Computed values

We ran MS-B86bl on the barium iridium oxide Ba2IrO4 (space group I4/mmm) and found that its density of states within about 0.2 eV of the Fermi level is 0.542 states/eV per atom.

We ran MGGAC on TiSn3SSe7 (space group Pm) (-2.4% (001) biaxial strain, out-of-plane dimension fixed) (remark: doubtful: the gap is so narrow that the bands may be crossed or inverted) and found that its theoretical smallest direct gap is 0.637 eV.